## BiInO3 (bismuth indate) [R3c, No. 161], (11-20) face, film 8.8 angstroms in thickness
HISS+SOC results
ionization potential: 7.30 eV

## C2N3Ta4W [Cm, No. 8], neutral Ta vacancy defect (Vac_{Ta}) (next to 3 C and 3 N), 30 atoms/cell
r²SCAN results
density of states within about 0.4 eV of the Fermi level: 0.281 states/eV per atom

## Ni4PtZr [F-43m, No. 216]
SevenNet-l3i5 (machine-learned potential) results
bulk modulus: 208 GPa

## CdHf4Pt4Zn3 [P-1, No. 2]
PET-OMat-S (machine-learned potential) results
energy of formation: -0.80 eV per atom